Simulation summary

At the DFT (r2SCAN) level, Ni₈Co₄Y (C2/m) shows a density of states within about 0.4 eV of the Fermi energy of 0.953 states/eV per atom, a spin polarization near the Fermi level of -66.57 % and a largest local magnetic moment (spin contribution) of 1.742 μB.

At the BEEF-vdW level, Mn on the Sc site in Pt₉Sc₂Y (P4/mmm) (site fraction 1/4) shows a density of states within about 0.4 eV of the Fermi energy of 0.713 states/eV per atom, a spin polarization near the Fermi level of 6.64 %, a total magnetization of the cell of 4.476 μB and a largest local magnetic moment (spin contribution) of 3.949 μB.

At the rev-vdW-DF2 level, MoTiSeTe₃ (P3m1) shows a density of states within about 0.4 eV of the Fermi energy of 0.502 states/eV per atom.

At the DFT (LDA) level, Ni₅SiSeS (Cmcm) shows a density of states within about 0.4 eV of the Fermi energy of 0.557 states/eV per atom.

At the r2SCAN+SOC level, Ge on the As site (next to 4 Ga) in Al₃Ga₅N₆As₂ (P3m1) (site fraction 1/6) shows a density of states within about 0.4 eV of the Fermi energy of 0.091 states/eV per atom.

At the DFT (LDA) level, NbZrSe₂Te₂ (P2/m) shows a density of states within about 0.4 eV of the Fermi energy of 0.558 states/eV per atom.

At the OFR2 level, Mo₆VNb (P4/mmm) shows a density of states within about 0.4 eV of the Fermi energy of 0.550 states/eV per atom.

At the hybrid DFT (HSE06) level, a neutral Ni vacancy (next to 2 Co, 4 Ni and 6 Pt) in CoPt4Ni3 (C2/m) (24-atom cell) shows a density of states within about 0.4 eV of the Fermi energy of 0.317 states/eV per atom, a spin polarization near the Fermi level of -11.81 %, a total magnetization of the cell of 17.52 μB and a largest local magnetic moment (spin contribution) of 2.345 μB.